Compound	Space group	Case	Functional	Result
(110)-oriented Hf2NiAg3 surface	#99	t_film = 4.8 Å	DFT (r2SCAN)	density of electronic states g(E) within roughly 0.2 eV on either side of the Fermi level 0.721 states/eV per atom
Cd2OS	Cmc21	neutral O vacancy, 32-atom cell, from the pure elements	MACE-MPA-0 (machine-learned potential)	formation energy 2.98 eV
CaPdZnGa	R3m	-	hybrid DFT (HSE06)	density of electronic states g(E) within roughly 0.2 eV on either side of the Fermi level 0.393 states/eV per atom; mean Fermi velocity ⟨vF⟩ 7.341 10⁵ m/s
Zr5TiN	#8	-	DFT (r2SCAN)	density of electronic states g(E) within roughly 0.4 eV on either side of the Fermi level 0.872 states/eV per atom; Zr6N–Ti6N mixing energy (P-31m endmembers as reference) 26.93 meV atom⁻¹
(11-20)-oriented Ru2Ir2Co surface	#160	t_film = 9.3 Å	DFT-PBEsol	density of electronic states g(E) within roughly 0.2 eV on either side of the Fermi level 1.326 states/eV per atom; near-EF spin polarization -6.58 %; maximum local spin moment 1.688 Bohr magnetons
(001)-oriented Ca2AgN surface	#63	t_film = 4.9 Å	PET-OMAD-S (machine-learned potential)	surface formation energy 0.56 J/m^2
HfCoNi4	#216	-	DFT-PBEsol	density of electronic states g(E) within roughly 0.4 eV on either side of the Fermi level 1.286 states/eV per atom; near-EF spin polarization -46.76 %; maximum local spin moment 1.540 Bohr magnetons
(100)-oriented K2CdSnS4 surface	#5	t_film = 14.2 Å	r2SCAN+D3(BJ)	surface formation energy 0.36 J/m^2